{"formula": "Ca2Pd3AgSb4", "sg": "C222", "case": "Zn substituting for Pd (5-fold site), 1 in 9", "xc": "DFT (r2SCAN)", "unit-cell parameter a [Å]": 6.454, "b lattice parameter [Å]": 6.437, "cell length c [Å]": 11.20, "average distance from the impurity site to the 5 nearest atoms [Å]": 2.728, "relative change in mean atomic volume [%]": 0.763}
{"formula": "MoMnFeGa", "sg": "F4̄3m", "case": "Sn_Ga defect, 1 in every 8 substituted", "xc": "DFT (r2SCAN)", "unit-cell parameter a [Å]": 5.845, "average distance from the impurity site to the 8 nearest atoms [Å]": 2.579, "relative change in mean atomic volume [%]": 1.483}
{"formula": "Sc₂Fe₂CSn₂", "sg": "C2/m", "xc": "DFT (r2SCAN)", "unit-cell parameter a [Å]": 11.20, "b lattice parameter [Å]": 3.371, "cell length c [Å]": 7.421, "ρ_calc [g/cm³]": 6.221, "mean nearest-neighbour (NN) spacing [Å]": 2.251, "conventional unit-cell parameter β [degrees]": 120.8}
{"formula": "Sb₂Se₂Te", "sg": "R3m", "case": "Be_Sb defect (next to 3 Se and 3 Te), x_Be = 7.14%", "xc": "r2SCAN+rVV10", "unit-cell parameter a [Å]": 4.086, "cell length c [Å]": 29.80, "average distance from the impurity site to the 6 nearest atoms [Å]": 3.141, "relative change in mean atomic volume [%]": -0.889}